## Cr at the coincidence interface of Rh(111) with β-Si3N4(0001), substituting for Rh 0.9 Å from the interface plane, one solute atom per 1.56 nm², matched at 25:3 surface cells, rotated by 30°, Si3N4 strained by 2% and 2%
r²SCAN results
remark: not checked against measurements; an idealized interface, with no sites tried inside the Si3N4
segregation energy relative to a substitutional site in bulk Rh (negative = favorable segregation): -0.39 eV

## Cr solute atom at the Σ3 (112) symmetric tilt grain boundary about [1$\bar{1}$0] in fcc Rh, solute on the Rh site 3.6 Å away from the interface plane, boundary area of 0.71 nm² per solute atom
r²SCAN results
remark: this method missed its lab check
segregation energy relative to a substitutional site in bulk Rh (negative = favorable segregation): 0.03 eV

## interfacial Si in the Rh(111)/SiO$_{2}$(0001) coincidence interface (crystalline SiO$_{2}$, α-quartz structure, O-terminated), lowest-energy interstitial site, 1 solute per 0.81 nm², 13:4 surface-cell coincidence, twist 13.9°, SiO$_{2}$ strain -1.5% and -1.5%
r²SCAN results
remark: not checked against measurements; an idealized interface, with no sites tried inside the SiO2; may depend strongly on the coverage
segregation energy relative to a substitutional site in bulk Rh (negative = favorable segregation): -1.53 eV

## Ta at the coincidence interface of Rh(111) with bcc Ta(110), solute replacing Rh at its most open site, area per solute 0.75 nm², 6:5 surface unit-cell matching, misorientation 19.5°, Ta ε = -0.4% / -2.4%
r²SCAN results
remark: not checked against measurements; an idealized interface, with no sites tried inside the Ta
segregation energy relative to a substitutional site in bulk Rh (negative = favorable segregation): 1.28 eV

## Cr at the coincidence interface of Rh(111) with Al-terminated α-Al2O3(0001), most stable interstitial site, one solute atom per 0.75 nm², matched at 3:1 surface cells, rotated by 30°, Al2O3 strained by -2.2% and -2.2%
r²SCAN results
remark: not checked against measurements; an idealized interface, with no sites tried inside the Al2O3; the cell's two interfaces act on each other across the thin layer; the host has moments that may be an artifact
segregation energy relative to a substitutional site in bulk Rh (negative = favorable segregation): 0.87 eV

## W segregant at the Ta-terminated Rh(111)/WC-type TaN(0001) coincidence interface, one impurity atom per 1.00 nm², near-coincidence match of 16:13 surface cells, in-plane rotation 13.9°, misfit accommodated by straining TaN 1.5% and 1.5%
RPBE results
remark: not checked against measurements; an idealized interface, with no sites tried inside the TaN
impurity segregation energy from substitutional solution in bulk rhodium, energetically most favourable site (negative if bound): 0.19 eV

## Ru at the coincidence boundary between Rh (111) and hexagonal wurtzite AlN (000$\bar{1}$) terminated by N, on the most open Rh position, 1 solute per 0.75 nm², 4:3 surface-cell ratio, 30° in-plane rotation, AlN under -0.1% and -0.1% strain
r²SCAN results
remark: not checked against measurements; an idealized interface, with no sites tried inside the AlN
segregation energy relative to a substitutional site in bulk Rh (negative = favorable segregation): 0.19 eV

## Cu solute at the Rh(111)∥BLG coincidence-lattice interface, solute on the most open Rh site, 0.81 nm² per solute atom, 13:16 surface-cell match, 13.9° rotation, graphene strain -1.6% and -1.6%
r2SCAN+rVV10 results
remark: not checked against measurements; an idealized interface, with no sites tried inside the graphene
segregation energy relative to a substitutional site in bulk Rh (negative = favorable segregation): -0.37 eV